HSE06 (partly with r2SCAN force constants) + T-matrix and Boltzmann transport gives an Y atom occupying a B lattice site in c-boron nitride (defect conc. 1E20/cm³, charge 0) (remark: the same calculation in r2SCAN missed its lab check; from a small supercell, whose images affect the defect strongly) a kL (T = 300 K, boundary scattering length 20 nm) of 55.2 W/m-K, a kL (T = 300 K, boundary scattering length 100 nm) of 128 W/m-K and a kL (T = 300 K, boundary scattering length 1000 nm) of 204 W/m-K.